Simulation summary

Q: What does harmonic transition-state theory on optB88-vdW//rev-vdW-DF2 give for the reaction Ru(PhEt)(chd)* → Ru(cyclo[CH2CHCHCHCHCH])(PhEt)* + H* on Ru(10-15) precovered with 5.9 CO per nm² (1.69 nm² cell, PhEt: ethylbenzene, chd: 1,3-cyclohexadiene) (remark: the same calculation in rev-vdW-DF2 missed its lab check on clean surfaces' barriers; may be too fast, as any rise to the separated fragments isn't counted)?
A: The log10 of the reactive sticking coefficient at 300 °C, neglecting site blocking by the layer is 0.0.